When BaYTl<sub>2</sub> in P4/mmm, no. 123 is calculated with r²SCAN+rVV10, the total magnetic moment per atom is 0.00 μB per atom.

When SrGa4 in I4/mmm is calculated with DFT (r2SCAN), the bulk modulus B is 58 GPa.

When ZrNbC<sub>2</sub> in R-3m, no. 166 is calculated with RPA on RPBE's orbitals, for r²SCAN's lowest face, the RPA surface energy is 1.91 J m⁻².

When SrSc<sub>2</sub>Pt<sub>3</sub> in Pnma, no. 62 is calculated with DFT (r2SCAN), the density is 10.19 g cm⁻³, the E<sub>hull</sub> (compound itself excluded from the hull) is 102 meV/atom, the crystal binding energy relative to isolated atoms is 5.56 eV/atom and the DOS(E<sub>F</sub>) is 0.53 per eV per atom.

When the (331) surface of NiGaSn in F-43m, no. 216 (no spin) is calculated with DFT (r2SCAN), the surface formation energy is 1.07 J m⁻².

We ran DFT (r2SCAN) on cubic perovskite lanthanum aluminate and found that its density is 6.54 g cm⁻³, its E<sub>hull</sub> (compound itself excluded from the hull) is -67 meV/atom and its crystal binding energy relative to isolated atoms is 6.82 eV/atom. Experiment gives LaAlO3 (rhombohedral perovskite, R-3c) a density of 6.51 g/cm³.

We ran DFT (r2SCAN) on Ca<sub>16</sub>FeSi<sub>7</sub>O<sub>32</sub> in P1, no. 1 (remark: the magnetic order is undecided) and found that its total magnetic moment per atom is 0.07 μB per atom.

When BaCaZr<sub>2</sub>O<sub>6</sub> in Imm2, no. 44 is calculated with DFT (r2SCAN), the calculated band gap is 4.26 eV.

When the (010) surface of TiGeSi in Cmcm is calculated with DFT (r2SCAN), the work function φ is 4.16 eV.

We ran DFT (r2SCAN) on the (10-11) surface of Sr2Pd12Ga7 in P-6 and found that its surface formation energy is 1.26 J m⁻².

When NbS<sub>2</sub>Br<sub>2</sub> in C2/m, no. 12 is calculated with hybrid DFT (HSE06), the calculated band gap is 2.34 eV.

When Ce3GaN in Pm-3m is calculated with DFT (r2SCAN) (remark: the magnetic order is undecided), the total magnetic moment per atom is 0.53 μB per atom.